Calculated properties

## Gd on CdSe(0001)
r²SCAN results
interfacial energy: -3.01 J/m2